Simulation summary

- monoclinic HfO2, aluminum-on-hafnium substitution paired with an aluminum-on-hafnium substitution, charge -1, spin 1/2, about C1 symmetry, nucleus: Hf with 7 O at 2.09 to 2.24 Å, 3.38 Å from the atom with the most spin: DD-PBE0 on HSE06 geometries (remark: this charge is never the stable one; the isotropic part lacks core polarization) isotropic component of the ¹⁷⁷Hf hyperfine tensor -4.48 MHz, axial part (A∥ − A_iso)/2 of the ¹⁷⁷Hf hyperfine tensor -0.18 MHz